bilayer of GaSe-type GaInS2 (S-In-Ga-S from the bottom) on HfSe2 sliding from AbC AbbA to AbC BccB stacking, site letters run upward, cations lowercase and anions uppercase, layers constrained to equal in-plane lattice constants | LDA (remark: not checked against measurements) | peak interlayer shear stress (out of AbC AbbA stacking) 477 MPa